Task: estimate the HSE06 ΔSCF on r2SCAN+rVV10 geometries result for a surface Al atom (bonded to 3 N, and to N of the adsorbate; 0.1 Å above the adsorbate-free surface's top heavy atom; one of 2 alike) beside intact adsorbed Hf(NMe2)4 on clean (10$\bar{1}$0)-oriented AlN surface (surface concentration Γ = 0.59 nm⁻²) (remark: its lab check passed, but had no case like this; partly dissociated, with a bond stretched by over 18%; its calibration, in a metal, may not carry over).
Answer: Al 2p3/2 binding energy (referenced to the vacuum level of the adsorbate-free surface, calibrated to one measured line) 77.28 eV